Simulation summary

Q: What does HSE12 give for intermetallic Ti2Fe (110) (I4/mmm) (d_slab = 8.3 Å)?
A: The density of states within about 0.2 eV of the Fermi level is 0.343 states/eV per atom.

Task: estimate the r²SCAN+SOC result for strontium indium germanide (Sr3In4Ge2) (C2/m).
Answer: density of states within about 0.2 eV of the Fermi level 0.203 states/eV per atom

Q: What does BLYP give for Mn1 Na1 O6 Si2 (110) (C2/c) (d_slab = 12.6 Å)?
A: The electron affinity is 4.86 eV.

Q: What does HSE06 hybrid DFT give for intermetallic RhNi2Zn3 (P4/mmm)?
A: The density of states within about 0.4 eV of the Fermi level is 0.243 states/eV per atom.

Q: What does HSE06 hybrid DFT give for the point defect Sb_Te (next to 6 Sn) in ordered PbSnSe0.5Te1.5 (R3m) (16.7% Sb substitution)?
A: The calculated gap between filled and empty levels is 0.000 eV.

Q: What does r2SCAN meta-GGA give for a neutral Si-on-P antisite in Ca2Cu4Si3P (P4mm) (40-atom cell)?
A: The mean outward shift of the defect site's first shell of neighbours is 0.008 Å and the largest shift of a host atom is 0.028 Å.

Q: What does DFT-LDA give for the point defect Hg_Bi in eulytite (Bi4Si3O12) (1-in-8 replacement) (remark: doubtful)?
A: The net spin moment of the cell is 0.309 μB and the largest spin moment on one atom is 0.019 μB.

Q: What does MGGAC give for the point defect Cl_S (site 2 of 3) in Al1 P1 S3 Se1 (P1) (1-in-18 replacement)?
A: The net spin moment of the cell is 1.012 μB and the largest spin moment on one atom is 0.275 μB.

Task: estimate the r²SCAN-L result for intermetallic CuIn (I4/m).
Answer: density of states within about 0.4 eV of the Fermi level 0.364 states/eV per atom

Task: estimate the r2SCAN meta-GGA result for Al4 As5 Ga3 P2 (R3m).
Answer: calculated widest gap near the Fermi level 1.411 eV and calculated gap between filled and empty levels 1.411 eV

Task: estimate the r2SCAN meta-GGA result for As1 Ga2 In2 N3 (11-20) (R3m) (d_slab = 5.3 Å).
Answer: mean distance to the nearest neighbour 2.005 Å, distance between the film's outermost nuclei 4.674 Å and shortest distance between two atoms 1.844 Å

Q: What does DFT (PBEsol) give for the point defect Ag_Zr in cobalt zirconium silicide (Co2ZrSi2) (I4/mmm) (1-in-5 replacement)?
A: The substitution energy is 3.76 eV.

Task: estimate the DFT (PBEsol) result for intermetallic Fe2Pt2Cu3Ni3 (Pm).
Answer: magnetic moment 0.69 μB/atom

Q: What does TM give for Se4 Te1 V1 (P-1)?
A: The calculated band gap is 0.00 eV.

Task: estimate the PET-OMAD-S (machine-learned potential) result for niobium vanadium phosphide (NbVP8) (C2).
Answer: bulk modulus 122 GPa

Q: What does DFT (PBEsol) give for the point defect Pb_Pt in barium platinum nitride (BaPtN) (P42/mmc) (1-in-8 replacement)?
A: The density of states within about 0.4 eV of the Fermi level is 0.408 states/eV per atom.

Q: What does r2SCAN meta-GGA give for intermetallic MnFe2 (001) (Fmmm) (d_slab = 11.9 Å) (remark: doubtful: it includes the strain energy of another functional's geometry)?
A: The surface energy is 2.70 J/m2.

Task: estimate the HSE06 hybrid DFT result for Co3 Ir1 Mn4 Rh4 Si4 (P-43m).
Answer: calculated band gap 0.00 eV

Q: What does DFT (PBEsol) give for Cl substituting for O (4-fold site) in KCrS2O8 (P-3) (1 in 24) (remark: doubtful)?
A: The calculated widest gap near the Fermi level is 0.721 eV.

Q: What does DFT (PBEsol) give for Ta substituting for Sr in SrHgPb (Cmc21) (1 in 8)?
A: The density of states within about 0.4 eV of the Fermi level is 0.420 states/eV per atom.

Q: What does r2SCAN meta-GGA give for the point defect Bi_Te in a sheet of Ga2 S2 Te1 (1-in-12 replacement)?
A: The substitution energy is 0.10 eV.

Q: What does TM give for the point defect Ge_Bi in rhombohedral Bi (1-in-32 replacement) (remark: doubtful)?
A: The density of states within about 0.4 eV of the Fermi level is 0.251 states/eV per atom.

Task: estimate the PET-OMat-S (machine-learned potential) result for Co2PdNi5 (R3m).
Answer: formation energy 0.05 eV/atom

Q: What does r²SCAN+D3(BJ) give for Mo1 S3 Te1 V1 (P-6m2)?
A: The lattice constant a is 3.253 Å and the lattice constant c is 25.27 Å.